Computed values

According to rev-vdW-DF2, the reaction Al(C$_{2}$H$_{5}$)$_{2}$* + Ti(CH$_{3}$)Cl$_{3}$* → Al(C$_{2}$H$_{5}$)$_{2}$Cl* + Ti(CH$_{3}$)Cl$_{2}$* on the Al-terminated Al$_{3}$Ti(110) surface (remark: further bonds break past the saddle) has a Ti-Cl distance in the transition state (breaking bond) of 3.45 Å, a Al-Cl distance in the transition state (forming bond) of 2.57 Å, a magnitude of the transition state's imaginary frequency (rigid slab) of 76 cm-1, a net Bader charge on the adsorbate in the transition state of -1.76 e and a zero-point correction to the forward barrier of -0.02 eV.